Q: What does LAK with a full core hole on r2SCAN geometries give for an O atom (neighbours Ga at 1.85 Å (which has 4 O), Ga at 1.90 Å (3 O), In at 2.16 Å (5 O); 2.93 Å from the defect) at an O vacancy (charge 0; the missing O was bonded to 1 In, 1 Ga and 1 Zn; nearest metals Ga at 1.6 Å, Zn at 1.6 Å, In at 1.9 Å, Ga at 3.5 Å and Ga at 3.6 Å) in non-crystalline InGaZnO4 formed by cooling at 3 kelvin per picosecond (broadening of 1 eV, energy axis shifted so the ZnO peak matches experiment) (remark: such values missed their lab check; a learned potential made the glass)?
A: The onset of the O K-edge absorption (where the cross-section reaches 0.25 Mb) is 531.99 eV, the centroid of the O K-edge absorption (over 528 to 548 eV) is 538.90 eV, the peak energy of the O K-edge absorption (1st of 3 peaks) is 533.6 eV, the peak energy of the O K-edge absorption (2nd of 3 peaks) is 538.9 eV and the peak energy of the O K-edge absorption (3rd of 3 peaks) is 542.9 eV.

Q: What does r2SCAN with half a core hole give for an O atom (neighbours Ga at 1.82 Å (which has 4 O), Ga at 1.90 Å (3 O), Zn at 1.96 Å (4 O); 3.5 Å from the defect) at an O vacancy (charge 0; the missing O was bonded to 3 Ga; nearest metals Ga at 1.5 Å, Ga at 1.9 Å, Ga at 2.1 Å, Zn at 3.2 Å and Zn at 3.6 Å) in amorphous Ga-Zn mixed oxide with a molar Ga-to-Zn ratio of 1:1 (broadening of 1 eV, energy axis shifted so the ZnO peak matches experiment) (remark: such values missed their lab check; a learned potential made the glass; includes a lasting rearrangement of the glass)?
A: The onset of the O K-edge absorption (where the cross-section reaches 0.25 Mb) is 532.17 eV, the centroid of the O K-edge absorption (over 528 to 548 eV) is 539.07 eV and the peak energy of the O K-edge absorption (the only peak) is 537.6 eV.

Q: What does r2SCAN with half a core hole give for an O atom (neighbours Ga at 1.86 Å (which has 4 O), In at 2.06 Å (5 O), In at 2.15 Å (5 O)) in amorphous In-Ga-Zn oxide (In:Ga:Zn = 1:4:1) (defect-free, quenched sample 1, 1 eV broadening, energy scale calibrated to ZnO's measured peak) (remark: such values missed their lab check; a learned potential made the glass)?
A: The onset of the O K-edge absorption (where the cross-section reaches 0.25 Mb) is 531.92 eV, the centroid of the O K-edge absorption (over 528 to 548 eV) is 538.83 eV, the peak energy of the O K-edge absorption (1st of 3 peaks) is 533.7 eV, the peak energy of the O K-edge absorption (2nd of 3 peaks) is 536.4 eV and the peak energy of the O K-edge absorption (3rd of 3 peaks) is 547.0 eV.

Q: What does r2SCAN with half a core hole give for an O atom (neighbours Ga at 1.82 Å (which has 5 O), Zn at 1.91 Å (4 O), Zn at 1.93 Å (5 O)) in amorphous indium gallium zinc oxide with an atomic ratio of In:Ga:Zn = 3:2:1 (defect-free, melt-quenched sample 4, broadened by 1 eV, energy scale aligned to the experimental peak of ZnO) (remark: such values missed their lab check; a learned potential made the glass)?
A: The onset of the O K-edge absorption (where the cross-section reaches 0.25 Mb) is 532.57 eV, the centroid of the O K-edge absorption (over 528 to 548 eV) is 539.04 eV, the peak energy of the O K-edge absorption (1st of 3 peaks) is 535.9 eV, the peak energy of the O K-edge absorption (2nd of 3 peaks) is 540.3 eV and the peak energy of the O K-edge absorption (3rd of 3 peaks) is 544.0 eV.

Task: estimate the LAK with a full core hole on r2SCAN geometries result for an O atom (neighbours Ga at 1.84 Å (which has 4 O), Ga at 1.84 Å (4 O), Zn at 1.96 Å (4 O)) in amorphous Ga-Zn mixed oxide with a molar Ga-to-Zn ratio of 1:2 (defect-free, melt-quenched sample 1, broadened by 1 eV, energy scale aligned to the experimental peak of ZnO) (remark: such values missed their lab check; a learned potential made the glass).
Answer: onset of the O K-edge absorption (where the cross-section reaches 0.25 Mb) 532.69 eV, centroid of the O K-edge absorption (over 528 to 548 eV) 538.68 eV and peak energy of the O K-edge absorption (the only peak) 535.7 eV

Task: estimate the r2SCAN with half a core hole result for an O atom (neighbours Zn at 1.96 Å (which has 4 O), In at 2.07 Å (5 O), In at 2.16 Å (5 O), In at 2.37 Å (6 O)) in amorphous indium gallium zinc oxide with an atomic ratio of In:Ga:Zn = 2:1:3 (defect-free, melt-quenched sample 6, broadened by 1 eV, energy scale aligned to the experimental peak of ZnO) (remark: such values missed their lab check; a learned potential made the glass).
Answer: onset of the O K-edge absorption (where the cross-section reaches 0.25 Mb) 531.20 eV, centroid of the O K-edge absorption (over 528 to 548 eV) 538.56 eV, peak energy of the O K-edge absorption (1st of 3 peaks) 532.7 eV, peak energy of the O K-edge absorption (2nd of 3 peaks) 534.8 eV and peak energy of the O K-edge absorption (3rd of 3 peaks) 538.1 eV

Q: What does r2SCAN with a full core hole give for an O atom (neighbours In at 2.09 Å (which has 4 O), In at 2.13 Å (4 O), In at 2.26 Å (6 O), In at 2.34 Å (6 O); 2.61 Å from the defect) at an O vacancy (charge +2; the missing O was bonded to 3 In and 1 Zn; nearest metals Zn at 2.5 Å, In at 2.6 Å, In at 2.7 Å, In at 2.7 Å and In at 3.0 Å) in amorphous In-Zn mixed oxide with a molar In-to-Zn ratio of 5:1 (broadening of 1 eV, energy axis shifted so the ZnO peak matches experiment) (remark: such values missed their lab check; a learned potential made the glass)?
A: The onset of the O K-edge absorption (where the cross-section reaches 0.25 Mb) is 531.28 eV, the centroid of the O K-edge absorption (over 528 to 548 eV) is 538.15 eV, the peak energy of the O K-edge absorption (1st of 2 peaks) is 532.9 eV and the peak energy of the O K-edge absorption (2nd of 2 peaks) is 538.8 eV.